DFT results

CsAg2Sb2 (space group I4/mmm, no. 139) was studied in r2SCAN+rVV10, where its V/N equals 30 Å3/atom.
Rb3Fe2O3(PO4) (space group Cm, no. 8) was studied in DFT-PBE, where its V/N equals 18 Å3/atom.
Within r2SCAN+rVV10, CaCuP (space group P63/mmc, no. 194) is found to have a V/N of 18 Å3/atom.
Within DFT-r2SCAN, Cs2RbCrO4 (space group P21, no. 4) is found to have a V/N of 22 Å3/atom.